{"compound": "ordered Hf0.5Zr0.5S2", "system": "two-dimensional crystal, +0.75% biaxial strain in its plane", "method": "PBEsol", "CBM depth below vacuum [eV]": 5.26}